HSE06 (relaxed in HSE06) gives F_O in amorphous In-Zn oxide (In:Zn = 1:1) (on a fourfold-coordinated O site with Zn (1.92, 1.96, 2.04 Å) and In (2.21 Å) neighbors in the pristine host) (remark: a learned potential made the glass; not checked against measurements; one site in one model; includes a lasting rearrangement of the glass) a Fermi level, counted upwards from the conduction band minimum, at which the ion takes two electrons and parts into a neutral O vacancy and a distant ion (charge +1) of 0.95 eV. PBEsol on HSE06 geometries predicts that F on O's site next to N on O's site in HfZrO4 (Pc) (polar orthorhombic phase, Hf and Zr in alternate (001) planes, charge +1, spin 1/2, on the O site with 1 Hf and 2 Zr at a mean 2.11 Å and the O site with 2 Hf and 1 Zr at a mean 2.11 Å, about C1 symmetry, nucleus: F with 2 Zr at 2.14 to 2.29 Å and 1 Hf at 2.31 Å, part of the defect, 2.85 Å from the atom with the most spin) (remark: this charge is never the stable one; in a test radical the isotropic part was over 25% off the all-electron value) has an a_iso(¹⁹F) of -7.45 MHz and an anisotropic hf coupling A_aniso of ¹⁹F (A∥ = A_iso + 2A_aniso) of 1.73 MHz. r2SCAN ΔSCF on r2SCAN+rVV10 geometries predicts that a surface Ga atom (bonded to 4 O, and to F of the adsorbate; 1.1 Å below the adsorbate-free surface's top heavy atom) beside the adsorbed product of the step O-H* + O-MoF5* → (O)2MoF4* + HF (earlier: MoF6 binds at O-H and loses F as HF) on am-InGaZnO4 with a surface OH concentration of 6.9 per nm² (at a coverage of 0.86/nm²) (remark: its lab check passed, but had no case like this; one small patch, and a learned potential made the glass; the surface is metastable, as it has a lower form; the product may have lower forms) has a Ga 2p3/2 core-level shift with respect to the substrate line of 0.83 eV, a Ga 2p3/2 BE shift from the substrate line (initial-state part only) of 0.31 eV and a relaxation contribution to the Ga 2p3/2 chemical shift with respect to the substrate peak of 0.52 eV. optB88-vdW//rev-vdW-DF2 gives the reaction Mo(acac)* + O* → Mo* + CH3C(O)2CHC(CH3)O* on Mo(111) (acac: acetylacetonate) (remark: the same calculation in rev-vdW-DF2 missed its lab check; the saddle is only one stage's, and another may be higher; DFT didn't follow the whole path) an ETS − EIS, with the reactants adsorbed separately as the initial state of 1.60 eV. optB88-vdW//rev-vdW-DF2 predicts that SiH3CH3 adsorbed on Si-terminated tetragonal MoSi2(112) precovered with 4.0 N(CH3)2 per nm² (1.24 nm² cell) (remark: the same calculation in rev-vdW-DF2 missed its lab check on clean surfaces) has an energy of adsorption (negative = exothermic) of -0.40 eV and a ΔE_ads relative to the clean surface (positive = weaker adsorption) of -0.03 eV. PBEsol gives an individual sodium adatom on the surface of monolayer 1T-PtSe2 (remark: the same calculation in r2SCAN+rVV10 missed its lab check on barriers) an Ed (hopping, easiest direction) of 0.098 eV. optB88-vdW//rev-vdW-DF2 predicts that the reaction Ir(acac)3(g) + 5/4 CH3OH(g) → Ir(s) + 4 CH3CHO(g) + 5/2 C2H4(g) + 13/4 CO(g) (acac: acetylacetonate) (remark: this method missed its lab check, putting depositions too far uphill) has a reaction energy from total electronic energies of 6.18 eV, a Gibbs free energy of reaction at 200 °C and 1 bar partial pressure of each gas of -0.66 eV, a Gibbs free energy of reaction at 300 °C and 1 bar partial pressure of each gas of -1.92 eV and a Gibbs free energy of reaction at 400 °C and 1 bar partial pressure of each gas of -3.17 eV. r2SCAN predicts that Ga on As's site in zinc-blende GaAs (F-43m) (in its lowest form at each charge) has a ΔV_rel (q = -2, EF = EV) of 5.7 Å^3, an Ω_rel for q = -2 with EF at the conduction-band minimum of -29.8 Å^3, a sensitivity of the defect formation energy to biaxial tensile strain in the (001) plane, charge state -2, electron chemical potential at the VBM of -30 meV/% and a formation energy change per unit tensile strain under [110] uniaxial stress, q = -2, EF at the valence band maximum of -15 meV/%. PBE0-D3(BJ) on r2SCAN+rVV10 geometries gives the reaction Si-O + HBr → Si-Br + H-O of one molecule with one Si-O bond in OSG (SiCOH) with one methyl group per three Si atoms (modeled as Si30C10O55H30) (one typical bond, r = 1.62 Å, θ(Si–O–Si) = 137°, nearest neighbors of attacked Si: 4 O, of leaving O: 2 Si) (remark: not checked against measurements; the glass is a bond-switching model) an energy of the unreacted molecule adjacent to the bond vs. the isolated molecule and guest-free glass of -0.01 eV. r2SCAN+rVV10//rev-vdW-DF2 predicts that H2(ads) → 2 H(ads) on the Ru(10-15) surface with a preadsorbed dmpd coverage of 1.8 nm⁻² (1.69 nm² cell, dmpd: 2,4-dimethylpentadienyl) (remark: the same calculation in rev-vdW-DF2 missed its lab check on clean surfaces' barriers; any barrier to entering the layer is left out; the top lies below the separated reactants or products) has a transition-state energy relative to the gas-phase reactant of -0.72 eV. r2SCAN+rVV10 gives the reaction Si-O + H2 → Si-H + H-O of one molecule with one Si-O bond in Zn2SiO4 (amorphous) (one representative 1.68 Å bond forming angles of 87°, 108° and 108° at O, with 4 O ligands on the attacked Si and 1 Si and 3 Zn on the leaving O) (remark: barely checked against measurements; a learned potential made the glass; other bonds change too; probably about 0.2 eV too low, to judge by coupled cluster on molecules; the search is unsure in glasses with a metal; reducing the cations instead may be far more favourable; the highest of 2 saddles) an E(TS) − E(free molecule) − E(empty glass) of 2.37 eV and an activation barrier ΔE‡ referenced to the molecule's most stable precursor state at the bond of 2.34 eV. r2SCAN gives an O atom (bonded to 3 In and 1 Zn; 3.79 Å from the defect) at interstitial H (charge -1; as H on metal; nearest metals In at 1.8 Å, In at 2.0 Å, Zn at 2.5 Å, Zn at 2.7 Å and In at 2.9 Å) in non-crystalline In–Ga–Zn oxide with [In]:[Ga]:[Zn] = 5:1:3 (remark: not checked against measurements; a learned potential made the glass; usually not the lowest form at this charge; without the cell's charged background, about 0.2 eV higher per unit of positive charge; with the core hole its sign may differ) an initial-state contribution to the O 1s binding energy shift from the average over O atoms in the defect-free film of -0.24 eV and an O 1s binding energy shift in the initial-state approximation, relative to the same atom without the defect of 0.14 eV.